Ir2GaAl [P4/mmm] by DFT (r2SCAN) → average QTAIM atomic volume of Ir 20.3 Å^3, average QTAIM atomic volume of Ga 9.7 Å^3, average QTAIM atomic volume of Al 4.2 Å^3
Bi3O2(PO4)2 [P-1] by DFT (r2SCAN) → bulk modulus K 70 GPa
CaMgGa₆ [No. 25] by DFT (r2SCAN) → absorption cross section per unit volume of a small sphere in water from 400 to 700 nm 8.5 μm²/μm³, absorption cross section per unit volume of a small sphere in water from 700 to 1350 nm 2.9 μm²/μm³
Mg₂PtZn [No. 119] by DFT (r2SCAN) → Mg–Pt nearest-neighbor distance 2.78 Å, Mg–Zn nearest-neighbor distance 2.78 Å
Cs₂CuF₄ [No. 139] by r2SCAN shifted to the HSE06 gap → optical absorption edge at 1 μm⁻¹ (direct transitions only) 7.25 eV, calculated E_onset − E_g 2.12 eV, optical absorption edge at 10 μm⁻¹ (direct transitions only) 7.41 eV, linear absorption coefficient (direct transitions, 589 nm) 0.00 per μm, η_max of an ideal 0.5 μm thick solar cell (direct transitions only) 0.0 %
Y₆FeSn₂ [No. 189] by DFT (r2SCAN) → principal EFG component V_zz at the Fe site -0.45 ×10²¹ V/m², Fe-site field-gradient asymmetry parameter 0.00, principal EFG component V_zz at the Sn site 2.24 ×10²¹ V/m², Sn-site field-gradient asymmetry parameter 0.00
LaAlUO6 [P-31c] by DFT (r2SCAN) → cell volume per atom 14.0 Å³/atom
ScPaV₂O₈ [No. 82] by DFT (r2SCAN) → Pa atomic magnetic moment μ(Pa) 0.11 μB
rock-salt ScS [Fm-3m] by DFT (r2SCAN) → 3d-projected electron count per Sc site in the occupied bands 2.0, 3p-projected electron count per S site in the occupied bands 4.8, E_F-referenced center of mass of the occupied S 3p partial DOS -5.70 eV
Mg₄Pd₅Ag [No. 123] by DFT (r2SCAN) → unscreened plasma energy of the conduction electrons 6.11 eV, lowest of the three principal unscreened plasma energies 5.13 eV, plasmonic quality factor −ε_1/ε_2 at 633 nm 0.76, solar absorptance of an opaque sample 28 %, visible light transmittance of a 10 nm film 37 %, width of the hyperbolic region 0.00 eV
KCoAu₃(CN)₆ [No. 149] by DFT (r2SCAN) → 3p-projected electron count per K site in the occupied bands 6.0, band center ε_3p − E_VBM of occupied K states -12.76 eV, 3d-projected electron count per Co site in the occupied bands 7.2, band center ε_3d − E_VBM of occupied Co states -2.02 eV, 5d-projected electron count per Au site in the occupied bands 9.5, band center ε_5d − E_VBM of occupied Au states -2.97 eV
La₂GaBi₄ [No. 115] by r2SCAN+rVV10 → Ga–Bi nearest-neighbor distance 2.82 Å, distance between nearest bismuth atoms 3.27 Å, La–Bi nearest-neighbor distance 3.38 Å